First-principles data

At the r2SCAN shifted to the HSE06 gap level, Li4ZnSeO6 in C2 shows a refractive index at 589 nm (perpendicular to the ab plane) of 1.82, a refractive index at 589 nm (along a) of 1.84 and a refractive index at 589 nm (along b) of 1.84.
According to DFT (r2SCAN), In3AgSc2 in Pmm2 has a bulk modulus of 76 GPa.
At the DFT (r2SCAN) level, In3Rh2Ti3 in P-62m shows an elastic constant (C11) of 230 GPa, an elastic constant (C12) of 109 GPa, an elastic constant (C13) of 88.4 GPa, an elastic constant (C33) of 197 GPa and an elastic constant (C44) of 64.7 GPa.
According to DFT (r2SCAN), ZrTiPd14 in P4/mmm has an interband ε2 (3 eV) of 18 and an interband ε2 (5 eV) of 5.8.